Task: estimate the vdW-DF-cx result for BN in P-6m2.
Answer: formation energy -1.35 eV per atom
In the lab, BN (phase not stated) shows a formation enthalpy of -60.7 kcal/mol, or -1.32 eV/atom (powder, 298 K, combustion calorimetry).

Task: estimate the AM05 result for Zr3Al in P63/mmc.
Answer: formation energy -0.30 eV per atom

Q: What does LDA give for PdNiSi2 in P21/m (remark: doubtful: it includes the strain energy of another functional's geometry)?
A: The formation energy is -0.58 eV per atom.

Task: estimate the vdW-DF-cx result for PdNi3Si4 in Pm (remark: doubtful: it includes the strain energy of another functional's geometry).
Answer: formation energy -0.50 eV per atom

Task: estimate the PET-OMat-S (machine-learned potential) result for CdSnP₂ (cadmium tin diphosphide) in P3m1.
Answer: formation energy -0.04 eV per atom
As measured, CdSnP2 (I-42d) has a formation enthalpy of -89.8 kJ/mol, or -0.233 eV/atom.

Q: What does GGA-PBEsol give for GeSnO₄ in C2?
A: The formation energy is -1.51 eV per atom.

Task: estimate the GGA-PBEsol result for orthorhombic nickel monogermanide in Pnma (remark: doubtful: it includes the strain energy of another functional's geometry).
Answer: formation energy -0.37 eV per atom

Q: What does GGA-PBEsol give for a free-standing 2D crystal of Sn₂HfTeSe₅?
A: The formation energy is -0.56 eV per atom.

Task: estimate the LAK result for ScZrBC₂ in Cmcm (remark: doubtful: it includes the strain energy of another functional's geometry).
Answer: formation energy -0.69 eV per atom

Q: What does PW91 give for ScInAlN3 in P3m1 (remark: doubtful: it includes the strain energy of another functional's geometry)?
A: The formation energy is -1.07 eV per atom.

Q: What does PBE+D3(BJ) give for As₂Sb₂SeTe₅ in Pm?
A: The formation energy is -0.07 eV per atom.

Q: What does SevenNet-0+D3(BJ) (machine-learned potential) give for CdLi₄Na₂Cl₈ in I4/mmm?
A: The formation energy is -1.82 eV per atom.

Q: What does r²SCAN give for a free-standing 2D crystal of Ta₂PdS₃Se₃ in Cm (1 layer) (remark: doubtful: it includes the strain energy of another functional's geometry)?
A: The formation energy is -0.88 eV per atom.

Task: estimate the r²SCAN result for Na3In2CoO6 in C2/m.
Answer: formation energy -1.77 eV per atom

Task: estimate the GGA-PBEsol result for WMoN2 in Pmc21.
Answer: formation energy -0.53 eV per atom

Q: What does r²SCAN give for SnZrS₄ in P2/m (remark: doubtful: it includes the strain energy of another functional's geometry)?
A: The formation energy is -1.08 eV per atom.

Task: estimate the MACE-MPA-0 (machine-learned potential) result for Nb₂Zr₃HfN₆ in P6̄m2.
Answer: formation energy -1.53 eV per atom

Task: estimate the GGA-PBE result for PtNiCo₂Si₈ in P2/m.
Answer: formation energy -0.44 eV per atom

Q: What does PET-OMat-S+D3(BJ) (machine-learned potential) give for Ga₂In₂SSe₃ in Cm?
A: The formation energy is -0.54 eV per atom.

Task: estimate the PET-OMat-S (machine-learned potential) result for Co₆TiSi₅Ge in P6̄m2.
Answer: formation energy -0.51 eV per atom

Task: estimate the PET-MAD-S 1.6 (machine-learned potential) result for HgZnSeTe in R3m.
Answer: formation energy -0.46 eV per atom

Task: estimate the SCAN result for Mg6SbAs3 in R-3m.
Answer: formation energy -0.50 eV per atom

Task: estimate the PBEsol+D3(BJ) result for rosiaite-type calcium metaantimonate (remark: doubtful: it includes the strain energy of another functional's geometry).
Answer: formation energy -2.06 eV per atom

Task: estimate the GGA-PBEsol result for ZrSiTe (zirconium silicon telluride) in P4/nmm.
Answer: formation energy -0.88 eV per atom